First-principles data

[SG4] Pt2Sn5, (10-11) film, about 8 Å thick: density of states within about 0.2 eV of the Fermi energy = 0.450 states/eV per atom
[r2SCAN meta-GGA] Ba2FeNbO6 (Fm-3m), neutral Fe vacancy, 40-atom cell (remark: not the ground state; doubtful: the moment doesn't fit the electron count, so bands are partly filled on this k-mesh): total spin magnetic moment of the cell = 13.72 Bohr magnetons, largest local spin magnetic moment μ_spin = 3.680 Bohr magnetons
[PBEsol+DMFT] orthorhombic ordered Ta₀.₅Nb₀.₅FeB (Amm2): largest screened d-shell local moment in the paramagnetic phase = 1.788 Bohr magnetons, largest unscreened (instantaneous) d-shell local moment = 2.325 Bohr magnetons
[BEEF-vdW] rhombohedral Fe₃Co₂Ni₂ (R3m), Pd_Ni center (site 2 of 2), 25% Pd: density of states within about 0.4 eV of the Fermi energy = 1.171 states/eV per atom, spin polarization near the Fermi level = -57.49 %, total spin magnetic moment of the cell = 23.92 Bohr magnetons, largest local spin magnetic moment μ_spin = 2.650 Bohr magnetons